Computed values

Crystal	System	Theory	Remark	Result
surface reaction Mo((CH$_{3}$)$_{3}$CN)2(N(CH$_{3}$)$_{2}$)2* -> Mo((CH$_{3}$)$_{3}$CN)2(N(CH$_{3}$)$_{2}$)* + N(CH$_{3}$)$_{2}$* on CH$_{3}$/Mo(110) at 5.7 CH$_{3}$ per nm²	simulation cell of 1.75 nm² in the surface plane	harmonic transition-state theory on optB88-vdW//rev-vdW-DF2	the same calculation in rev-vdW-DF2 missed its lab check on clean surfaces' barriers; the saddle has no imaginary mode on a rigid slab; getting through the layer probably has a higher barrier; may be too fast, as any rise to the separated fragments isn't counted	200 °C forward rate constant, log10(k/s⁻¹) -0.3; 300 °C forward rate constant, log10(k/s⁻¹) 0.7; 400 °C forward rate constant, log10(k/s⁻¹) 1.4; log10 γ (reaction probability per gas-phase collision with the surface, no blocking by the layer, 300 °C) -8.9
reaction Al(EtCp)I2* → AlI2* + (EtCp)* on Al/Ir-terminated IrAl(110)	-	harmonic transition-state theory on r2SCAN+rVV10//rev-vdW-DF2	the same calculation in rev-vdW-DF2 missed its lab check on barriers; an adsorbate's ring lies on the surface, and has nearly left its metal; further bonds break past the saddle	200 °C forward rate constant, log10(k/s⁻¹) 4.3; 300 °C forward rate constant, log10(k/s⁻¹) 5.9; 400 °C forward rate constant, log10(k/s⁻¹) 7.0
the reaction CH3C(O)CHC(CH2)O* → CH2C(O)CHC(CH2)O* + H* on Ir(100)	-	harmonic transition-state theory on rev-vdW-DF2	this method missed its lab check on barriers	200 °C forward rate constant, log10(k/s⁻¹) 8.0; 300 °C forward rate constant, log10(k/s⁻¹) 8.9; 400 °C forward rate constant, log10(k/s⁻¹) 9.6; log10(k$_{rev}$/s⁻¹) at 300 °C, per site at unit coverages 3.7
Ni(tmeda)Cl$_{2}$* + Al(CH$_{3}$)$_{2}$* → Ni(tmeda)Cl* + Al(CH$_{3}$)$_{2}$Cl* on NiAl(100) (Al-terminated)	tmeda: tetramethylethylenediamine	harmonic transition-state theory on optB88-vdW//rev-vdW-DF2	the same calculation in rev-vdW-DF2 missed its lab check on barriers; the barrier may be far too high, as the path may not begin at the reactant's lowest pose; only an estimate, as no saddle converged	common logarithm of the rate constant of the forward reaction in s⁻¹ per site, at 200 °C and unit coverages 4.0; common logarithm of the rate constant of the forward reaction in s⁻¹ per site, at 300 °C and unit coverages 5.6; common logarithm of the rate constant of the forward reaction in s⁻¹ per site, at 400 °C and unit coverages 6.7; log10(k$_{rev}$/s⁻¹) at 300 °C, per site at unit coverages 4.5